{"compound": "PbNi₂Dy₂Sb (113)", "space_group": "P4̄m2, tetragonal", "system": "spin polarization neglected", "method": "r2SCAN", "work function [eV]": 3.72}
{"compound": "Mo₂B (211)", "space_group": "I4/m, tetragonal", "method": "r2SCAN", "work function [eV]": 4.68}
{"compound": "CdLi₂Si (110)", "space_group": "F4̄3m, cubic", "method": "r2SCAN+rVV10", "work function [eV]": 3.06}
{"compound": "Ag₂CaSi₂ (013)", "space_group": "Pmma, orthorhombic", "method": "r2SCAN", "work function [eV]": 3.98}
{"compound": "TlAu₂Na (001)", "space_group": "Pmma, orthorhombic", "method": "r2SCAN", "work function [eV]": 3.43}
{"compound": "AuOs₂Zr₃Sb₃ (100)", "space_group": "Imm2, orthorhombic", "method": "PBEsol", "work function [eV]": 4.12}
{"compound": "RuZnO₄ (111̄)", "space_group": "P2/c, monoclinic", "method": "r2SCAN", "work function [eV]": 6.59}
{"compound": "NiYSi₂ (111)", "space_group": "Cmcm, orthorhombic", "system": "spin polarization neglected", "method": "r2SCAN", "work function [eV]": 4.19}
{"compound": "AgPd₄La (130)", "space_group": "Cmmm, orthorhombic", "method": "r2SCAN", "work function [eV]": 4.11}
{"compound": "Mo₃Ta (110)", "space_group": "Fm3̄m, cubic", "method": "r2SCAN", "work function [eV]": 4.56}
{"compound": "ScOs2Ga", "space_group": "Fm-3m", "system": "(211) surface", "method": "r2SCAN", "work function [eV]": 4.05}
{"compound": "NbC₆ (112̄3)", "space_group": "R3̄m, rhombohedral", "method": "r2SCAN", "work function [eV]": 3.80}
{"compound": "hexagonal SnNi₃ (213̄0)", "system": "spin polarization neglected", "method": "r2SCAN", "work function [eV]": 4.35}
{"compound": "SnPdMg (101)", "space_group": "Pnma, orthorhombic", "method": "r2SCAN", "work function [eV]": 3.78}
{"compound": "Sn₂Sb (011̄1)", "space_group": "P3̄m1, trigonal", "method": "r2SCAN+rVV10", "work function [eV]": 4.24}
{"compound": "Sn₄Pa (231)", "space_group": "I4/m, tetragonal", "method": "PBEsol", "work function [eV]": 4.08}
{"compound": "SnPt₂O₆ (111̄)", "space_group": "P2₁/c, monoclinic", "method": "r2SCAN", "work function [eV]": 6.88}
{"compound": "NbTi₂Te₆ (0001)", "space_group": "P3̄1m, trigonal", "method": "r2SCAN+rVV10", "work function [eV]": 4.89}
{"compound": "Au₃Cs₂Br (112̄0)", "space_group": "P3̄m1, trigonal", "method": "r2SCAN+rVV10", "work function [eV]": 2.98}
{"compound": "Pd3Zn", "space_group": "P4/mmm", "system": "(101) surface", "method": "LDA", "work function [eV]": 5.14}
{"compound": "Ca₃SbO (110)", "space_group": "Pm3̄m, cubic", "method": "r2SCAN", "work function [eV]": 3.03}
{"compound": "Be₃Ru (001)", "space_group": "Pmmn, orthorhombic", "method": "r2SCAN", "work function [eV]": 4.75}
{"compound": "Sc3Se4", "space_group": "R-3m", "system": "(0001) surface", "method": "r2SCAN", "work function [eV]": 5.18}
{"compound": "cubic RuBaO₃ (221)", "method": "r2SCAN", "work function [eV]": 3.91}